Computed values

Calculations on LuScC3N6 [R3] with HSE12s (remark: doubtful) yield an average electron effective mass of 1.59 m_0.

With r2SCAN+D3(BJ), we obtain for Mg2Al2S2Se3 [P-3m1] an average electron effective mass of 0.39 m_0.

Calculations on BeCd4Se5 [I-4] with mTASK yield an average electron effective mass of 0.18 m_0.

Calculations on Ag2In2S3O [Pm] with DFT (PBEsol) yield an average electron effective mass of 0.17 m_0.

With DFT (LDA), we obtain for Cd2Zn2S3Se [R3m] an average electron effective mass of 0.11 m_0.

Calculations on orthorhombic AgAlSe2 [Pna2_1] with r2SCAN+SOC yield an average electron effective mass of 0.16 m_0.

With DFT (PBEsol), we obtain for orthorhombic Cs3RbGe2Cl6Br2 [Amm2] (remark: doubtful) an average electron effective mass of 0.24 m_0.

With LAK, we obtain for cubic ordered KI0.75Cl0.25 [Pm-3m] an average electron effective mass of 0.36 m_0.

With SG4, we obtain for monoclinic ScBiSb2Se6 [Cm] an average electron effective mass of 0.30 m_0.

Calculations on triclinic Cd2SnSe2S2 [P1] with HLE16 yield an average electron effective mass of 0.34 m_0.

With DFT (PBEsol), we obtain for tetragonal SrPb3Ba2B2N6 [I4mm] (remark: doubtful: the gap is so narrow that the bands may be inverted) an average electron effective mass of 0.26 m_0.

Calculations on KH2NiPO5 [Pmn21] with DFT (PBEsol) (remark: doubtful) yield an average electron effective mass of 7.33 m_0.

With PBEsol+D3(BJ), we obtain for orthorhombic Zn2AlNO2 [Cmc2_1] an average electron effective mass of 0.24 m_0.

Calculations on PbInGaO4 [Imma] with DFT (PBEsol) yield an average electron effective mass of 0.76 m_0.

With PBEsol+D3(BJ), we obtain for monoclinic ordered Cd0.5Zn0.5S [Cm] an average electron effective mass of 0.15 m_0.

Calculations on tetragonal CuCd2AlS4 [I-4] with TASK yield an average electron effective mass of 0.25 m_0.

With r2SCAN+D4, we obtain for a 2D slab of trigonal InSiTe3 [P-31m] (2 layers) an average electron effective mass of 0.29 m_0.

With vdW-DF3-opt1, we obtain for a sheet of Li2TeCl6 [P-31m] (2 layers) an average electron effective mass of 0.99 m_0.

With rVV10, we obtain for ScOCl [Pmmn] (remark: doubtful) an average electron effective mass of 1.85 m_0.

Calculations on B7N4P3 [Cm] with r2SCAN+D3(BJ) yield an average electron effective mass of 0.45 m_0.

With DFT (PBEsol), we obtain for triclinic Cu2CdSiS2Se2 [P1] (remark: doubtful: it relaxed to a cell whose proportions differ from the given one's by over 8%) an average electron effective mass of 0.11 m_0.

With r2SCAN+D3(BJ), we obtain for a 2D slab of orthorhombic GeAs2 [Pbam] (1 layer) an average electron effective mass of 0.22 m_0.

Calculations on monoclinic Zn2ZrTiSn2O10 [Cm] with DFT (r2SCAN) yield an average electron effective mass of 2.22 m_0.

With DFT (PBEsol), we obtain for tetragonal Zn2SiGeP4 [I-4] an average electron effective mass of 0.48 m_0.